We ran RPBE on the ReFeP(210) surface (Pnma) and found that its barrier to splitting adsorbed H2O in RPBE is 0.74 eV, its barrier to splitting gaseous H2O in RPBE is 0.34 eV, its energy of H2O's fragments side by side in RPBE is -1.23 eV, its transition-state energy for splitting H2O in RPBE is 0.34 eV and its adsorption energy of whole H2O in RPBE is -0.39 eV.